With harmonic transition-state theory on RPBE//rev-vdW-DF2, we obtain for the surface step Mo(acac)3* → Mo(CH3C(O)CC(CH3)O)(acac)2* + H* on a slab of Mo(110) carrying 14.3 preadsorbed Zn atoms per nm² (1.75 nm² cell, acac: acetylacetonate) (remark: may be too fast, as any rise to the separated fragments isn't counted; the reactant is unbound in this method, so this means little) a lg(k_fwd/s⁻¹) at 200 °C of -19.8, a lg(k_fwd/s⁻¹) at 300 °C of -14.4 and a lg(k_fwd/s⁻¹) at 400 °C of -10.6.

Calculations on the band of the bend of OH bonded to Ga and In (one mode per cell) at the reacting site after the step O-HfCl3* + H2O → O-HfCl2(OH)* + HCl (earlier: HfCl4 binds at O-H and loses Cl as HCl) on a-InGaZnO4 (6.9 OH/nm²) (simulation cell of 1.2 nm²) with DFT-PBEsol (remark: not checked against measurements; one small patch, and a learned potential made the glass; other bonds also changed, which the equation doesn't show; the product may have lower forms) yield an out-of-plane IR intensity per cell of 4.0 km/mol.

Calculations on H atom adsorbed on the mixed Al/Ni-terminated NiAl(110) surface with 10.7 H/nm² preadsorbed (A = 0.94 nm²) with rev-vdW-DF2 yield a net Bader charge of the adsorbate of -0.59 e, an adsorbate-induced work function change of 0.01 eV and a highest harmonic vibrational frequency of the adsorbate of 1365 1/cm.

With LAK on r²SCAN geometries, we obtain for a Ga atom (neighbours O at 1.81, 1.85, 1.85 and 1.94 Å; nearest metal Ga at 2.83 Å; 2.6 Å from the defect) at interstitial H (charge +1; as a hydroxyl; nearest metals Ga at 2.5 Å, Ga at 2.6 Å, Ga at 3.1 Å, Ga at 3.4 Å and Ga at 3.5 Å) in amorphous Ga-Zn oxide (Ga:Zn = 5:1) (remark: such values missed their lab check; a learned potential made the glass) a nuclear quadrupole coupling constant C_Q of ⁷¹Ga of -24.2 MHz and an asymmetry parameter of the nuclear quadrupole interaction of 0.63.

With r²SCAN + one-dimensional multiphonon theory with HSE06 coupling, we obtain for C on O's site next to interstitial H in β-Ga2O3 in C2/m (on the O site with 3 Ga neighbours at a mean 1.91 Å, net spin 1 μB at charge +2 and 0 μB at charge +1, in a metastable form at charge +1) (remark: it has rearranged away from the named sites; one charge is never the lowest (negative U); the host also self-traps holes; the repulsion is overstated; depends on where the coupling is taken; such values missed their lab check badly, and real capture can be far faster) a direct multiphonon hole capture cross-section at 300 K, charge state +1 of 1.7e-18 cm².

With DFT-PBEsol, we obtain for the band of the umbrella of CH3 bonded to Si (the higher in wavenumber of 2 such; 2 modes per cell) at the reacting site after the step O-H* + HfCl4 → O-HfCl3* + HCl on α-cristobalite SiO2(101) surface with 2.4 trimethylsiloxy and 2.4 OH groups per nm² (simulation cell of 1.6 nm²) (remark: not checked against measurements; one of several forms of this termination; the product may have lower forms; rough, from few k-points) a total in-plane IR intensity per cell (both components added) of 56 km/mol.

Calculations on substitutional hydrogen on an oxygen site, H_O, in amorphous indium tin zinc oxide (In:Sn:Zn = 4:1:1) (one H–Zn bond (1.77 Å) and one H–In bond (1.84 Å), first O neighbour of H at 2.85 Å, defect in the +1 charge state) with DFT-r2SCAN (remark: a learned potential made the glass; this method's wavenumbers just missed their lab check) yield a maximum harmonic vibrational wavenumber of H of 1490 1/cm and a net Bader charge of H of -0.40 e.

With r²SCAN ΔSCF, we obtain for substitutional silver on the zinc site adjacent to substitutional indium on the zinc site (Ag_{Zn}–In_{Zn}) in zinc oxide (charge 0, atom: O with 2 Zn at 1.94 Å, 1 In at 2.03 Å and 1 Ag at 2.37 Å, 2.0 Å from the defect) (remark: such values missed their lab check) a binding-energy shift of the O 1s photoemission peak from its position in the defect-free material of -0.23 eV, an initial-state contribution to the O 1s core-level shift relative to the perfect crystal of -0.07 eV and a final-state contribution to the O 1s core-level shift relative to the perfect crystal of -0.16 eV.

Calculations on As-site Si at the 30° Al-core Shockley partial in cubic aluminum arsenide in F-43m (Burgers vector 1/6⟨112⟩, line along ⟨110⟩, glide plane (111), core structure: glide set, with its core atoms paired along the line, one defect per 16.1 Å of line) with DFT-r2SCAN yield a shortest interatomic distance to Si at the core in charge state +1 of 2.35 angstrom, a q_Löwdin(Si) at the dislocation core, defect charge q = +1 of -0.42 e, a distance r from the core center, most stable site, charge state +1 of 2.2 angstrom and a percentage excess in Voronoi volume, in the pristine core, at its preferred site in charge state +1 of 0.3 %.

Calculations on an O atom (of a hydroxyl; neighbours In at 2.14 Å (which has 5 O), In at 2.27 Å (6 O), In at 2.42 Å (6 O); H at 1.015 Å; 1.02 Å from the defect) at interstitial H (charge +1; as a hydroxyl; nearest metals In at 2.5 Å, In at 2.6 Å, In at 2.7 Å, In at 2.8 Å and In at 2.9 Å) in am-In2O3 with r²SCAN with a full core hole (remark: such values missed their lab check; a learned potential made the glass) yield an O K-edge onset energy relative to that of the same atom in the defect-free cell of 1.85 eV and an O K-edge absorption centroid shift relative to the same atom without the defect of 1.25 eV.

Calculations on the etch step *AlF + *O + HF(g) + H2O(g) → *AlF-F + *O-H + H2O(g), where F is shared with Al (HF splitting its H-F bond over AlF and O, with H2O as the proton's relay) on fluorinated α-Al2O3(1-102) (8.2 nm⁻² terminal F, 8.2 nm⁻² bridging F) (at a site with one Al that starts bonded to O at 1.83, O at 1.85, O at 1.88, O at 1.94, O at 2.00 and F at 1.93 Å, 1.22 nm² cell) with HSE06-D3(BJ)//r²SCAN+rVV10 (remark: not checked against measurements; other bonds change too; the surface is metastable, as it has a lower form) yield a reaction energy from separated reactants to separated products of 0.49 eV and a rxn energy (sep. reactants → sep. products, best site found) of -0.45 eV.

With r²SCAN+rVV10, we obtain for one Ar atom in SnO2 in non-crystalline form (at one cell's bottleneck, in a ring of 5 Sn and 5 O atoms, centred 1.46 Å from the nearest atom of the undisturbed glass, closest contact Ar to O 2.46 Å) (remark: a learned potential made the glass; bonds of the glass change) a hop length of 3.1 angstrom, a max net atomic shift over the hop (glass atoms only) of 1.2 angstrom, a diffusion barrier of that individual hop from its less stable site, with coarser settings of 0.52 eV and a migration energy Em for that individual jump from its deeper side, computed with coarser settings of 1.77 eV.

With rev-vdW-DF2, we obtain for the reaction Al(dmap)(CH3)2* → Al(CH3)2* + dmap* on Ni(111) (dmap: 1-dimethylamino-2-propoxide) (remark: this method missed its lab check; only an estimate, as no saddle converged; further bonds break past the saddle) an energy of the activated complex relative to the reactant in the gas phase of -0.12 eV.

Calculations on splitting of chemisorbed CH3CHCH2N(CH3)CH3 into adsorbed CH3N(CH3)CH2CHCH2 and a hydrogen adatom on Al-terminated Ni2Al3(10-11) with r²SCAN+rVV10//rev-vdW-DF2 (remark: the same calculation in rev-vdW-DF2 missed its lab check; the barrier may be too low, as DFT didn't follow the whole path) yield an activation energy from the adsorbed reactant of 1.62 eV.

Calculations on an In atom (bonded to 5 O at 2.05 to 2.24 Å) in amorphous In-Ga-Zn oxide (In:Ga:Zn = 1:3:6) (defect-free, quenched sample 6) with r²SCAN with semicore states (remark: such values missed their lab check, which had only other elements; a learned potential made the glass) yield an indium-115 quadrupolar coupling C_Q of -164 MHz.

Calculations on an F atom (in F4W; bonded to W; one of 4 alike) of reacted WF6 (split into F4W (on N) and 2 × F (on Si)) on adsorbate-free β-Si3N4(10-10) (coverage = 0.76/nm2) with r²SCAN ΔSCF on r²SCAN+rVV10 geometries (remark: not checked against measurements; other products may be lower; less sure, as electrons probably drifted into a level that the hole pulls down) yield an EB(F 1s) − EB(F 1s, F bonded to W in WF6 gas) of -2.73 eV and a F 1s core-level shift minus its initial-state part, relative to F bonded to W in gas-phase WF6 of -1.74 eV.